DFT results

With r2SCAN+rVV10, we obtain for AuAsS (Pca2₁) an rms vibrational amplitude of Au in the a direction at 298 K of 0.154 Å, an rms vibrational amplitude of Au in the b direction at 298 K of 0.081 Å, a u_rms of Au along c at 298 K of 0.080 Å, an rms vibrational amplitude of As in the a direction at 298 K of 0.132 Å, an rms vibrational amplitude of As in the b direction at 298 K of 0.091 Å and a u_rms of As along c at 298 K of 0.096 Å.
Calculations on Ga₇Te₁₀ (R32) with r2SCAN+rVV10 (remark: without LO-TO splitting) yield a maximum zone-center phonon frequency (no LO-TO splitting) of 255 cm^-1.